Crystal, Space group, System, Method, Remark, Result
MoWSe2Te2, "P3m1, no. 156", "substitutional bismuth impurity at the tellurium site (BiTe) (site 2 of 4), sublattice concentration 1/12", r²SCAN0, doubtful, theoretical largest energy gap near the Fermi level 0.406 eV; theoretical occupied-unoccupied gap 0.000 eV; net μ_spin per cell 1 μ_B
AgLiSO4, "I-4, no. 82", -, PBEsol, doubtful, m_h* (harmonic average over directions) 8.237 m₀
Nb3Si2, "P4/mbm, no. 127", "substitutional cadmium impurity at the niobium site (CdNb) (4-fold site), sublattice concentration 1/18", r2SCAN, -, a-axis lattice constant 6.743 Å; c-axis lattice parameter 3.499 Å; mean distance between the dopant and its 4 nearest neighbours 2.681 Å; relative variation of the volume per atom 0.168 %
Hf2TiCu4Si4, Immm, -, PBEsol, -, V/N 14.0 Å³ per atom
Sn2HfMg(10-10), "R-3m, no. 166", film thickness 5.7 Å, r2SCAN, doubtful, electronic density of states near the Fermi level (within about 0.2 eV) 0.515 states/eV per atom
AlAu6Pd2, -, "film, in (100) orientation,, ~14 Å thick, indexed on the ordered crystal's axes, outermost Au replaced by Pt", HISS+SOC, -, electronic density of states near the Fermi level (within about 0.2 eV) 0.284 states/eV per atom
Sn2Ti2ZrS10, "P3m1, no. 156", "substitutional bromine impurity at the sulfur site (BrS) (site 6 of 10), sublattice concentration 1/30", r²SCAN+rVV10, doubtful, energy of substitution 0.25 eV
Mo3Ti(010), "Immm, no. 71", film thickness 8.8 Å, PBEsol, -, E_vac − E_F 4.58 eV
Cu5Sc5O13, "P1, no. 1", -, PBEsol, -, largest on-site spin moment 0.324 μ_B
In3GaSb3As, "Pm, no. 6", -, PBEsol, -, V/N 31.5 Å³ per atom
NbVRu2, P4/mmm, "(110) surface, 6.2 Å film", HSE06, -, theoretical electronic band gap 0.00 eV
AuTa(101), "P4/mmm, no. 123", film thickness 11.8 Å, PBEsol, -, theoretical electronic band gap 0.00 eV